DFT results

Crystal  System  Theory  Rh IAO atomic charge [e]  Intrinsic atomic orbital charge on the imidazole ligand [e]  Average net charge per water ligand from IAO population analysis [e]  Highest IAO charge on any H atom [e]
aqueous [Rh(C3H4N2)(H2O)5]³⁺  octahedral, singlet, ligand bound by 1 ring N, protonated at ring N; ligand, in any protonation state: imidazole  ωB97M-V/SMD//B3LYP-D4 with no outer waters  1.40  0.40  0.24  0.456